lithium uranium sulfide (Li2US3) (space group C2/m) by PBEsol => maximum site-projected spin moment 1.734 μB